the manganese–cobalt neutral-atom pair in isolation (lowest-energy state found, zero impact parameter, as a function of c.m. collision energy) was studied in scalar-relativistic PBE0 (remark: not checked against measurements), where its distance of closest approach (at 1 eV) equals 1.788 Å, its distance of closest approach (at 3 eV) equals 1.617 Å, its distance of closest approach (at 10 eV) equals 1.351 Å, its distance of closest approach (at 30 eV) equals 1.126 Å, its distance of closest approach (at 100 eV) equals 0.904 Å and its distance of closest approach (at 300 eV) equals 0.703 Å.

Within scalar-relativistic ωB97M-V, an isolated pair of neutral Al and Hf atoms (lowest electronic state found, head-on collision, by centre-of-mass energy) (remark: not checked against measurements) is found to have a distance of closest approach (at 300 eV) of 0.775 Å, a distance of closest approach (at 1000 eV) of 0.548 Å and a distance of closest approach (at 3000 eV) of 0.3796 Å.

Within scalar-relativistic r2SCAN, the argon–molybdenum neutral-atom pair in isolation (lowest-energy state found, zero impact parameter, as a function of c.m. collision energy) (remark: not checked against measurements) is found to have a distance of closest approach (at 1000 eV) of 0.557 Å and a distance of closest approach (at 3000 eV) of 0.3809 Å.

Within scalar-relativistic CCSD(T), the scandium–rubidium neutral-atom pair in isolation (lowest-energy state found, zero impact parameter, as a function of c.m. collision energy) (remark: not checked against measurements) is found to have a distance of closest approach (at 1000 eV) of 0.555 Å.

Within scalar-relativistic PBE0, the sodium–lead neutral-atom pair in isolation (lowest-energy state found, zero impact parameter, as a function of c.m. collision energy) (remark: not checked against measurements) is found to have a distance of closest approach (at 300 eV) of 0.791 Å, a distance of closest approach (at 1000 eV) of 0.553 Å and a distance of closest approach (at 3000 eV) of 0.3808 Å.

the beryllium–aluminum neutral-atom pair in isolation (lowest-energy state found, zero impact parameter, as a function of c.m. collision energy) was studied in scalar-relativistic LDA (remark: not checked against measurements), where its distance of closest approach (at 1000 eV) equals 0.2294 Å and its distance of closest approach (at 3000 eV) equals 0.1222 Å.

an isolated pair of neutral P and W atoms (lowest electronic state found, head-on collision, by centre-of-mass energy) was studied in scalar-relativistic r2SCAN (remark: not checked against measurements; lacks spin-orbit coupling, which matters here), where its distance of closest approach (at 1 eV) equals 1.677 Å, its distance of closest approach (at 3 eV) equals 1.624 Å, its distance of closest approach (at 10 eV) equals 1.496 Å, its distance of closest approach (at 30 eV) equals 1.303 Å, its distance of closest approach (at 100 eV) equals 1.041 Å and its distance of closest approach (at 300 eV) equals 0.806 Å.

an isolated pair of neutral Cu and La atoms (lowest electronic state found, head-on collision, by centre-of-mass energy) was studied in scalar-relativistic LDA (remark: not checked against measurements), where its distance of closest approach (at 1000 eV) equals 0.640 Å and its distance of closest approach (at 3000 eV) equals 0.4585 Å.

Within scalar-relativistic Hartree-Fock, the cadmium–rhenium neutral-atom pair in isolation (lowest-energy state found, zero impact parameter, as a function of c.m. collision energy) (remark: not checked against measurements) is found to have a distance of closest approach (at 300 eV) of 0.978 Å, a distance of closest approach (at 1000 eV) of 0.738 Å and a distance of closest approach (at 3000 eV) of 0.543 Å.

the titanium–lanthanum neutral-atom pair in isolation (lowest-energy state found, zero impact parameter, as a function of c.m. collision energy) was studied in scalar-relativistic MP2 (remark: not checked against measurements), where its distance of closest approach (at 30 eV) equals 1.381 Å, its distance of closest approach (at 100 eV) equals 1.108 Å, its distance of closest approach (at 300 eV) equals 0.860 Å, its distance of closest approach (at 1000 eV) equals 0.611 Å and its distance of closest approach (at 3000 eV) equals 0.4343 Å.

Within scalar-relativistic Hartree-Fock, the chlorine–cesium neutral-atom pair in isolation (lowest-energy state found, zero impact parameter, as a function of c.m. collision energy) (remark: not checked against measurements) is found to have a distance of closest approach (at 1 eV) of 2.141 Å, a distance of closest approach (at 3 eV) of 2.034 Å, a distance of closest approach (at 10 eV) of 1.805 Å, a distance of closest approach (at 30 eV) of 1.505 Å, a distance of closest approach (at 100 eV) of 1.171 Å and a distance of closest approach (at 300 eV) of 0.866 Å.

the chlorine–nickel neutral-atom pair in isolation (lowest-energy state found, zero impact parameter, as a function of c.m. collision energy) was studied in scalar-relativistic CCSD(T) (remark: not checked against measurements), where its distance of closest approach (at 1000 eV) equals 0.4841 Å and its distance of closest approach (at 3000 eV) equals 0.3245 Å.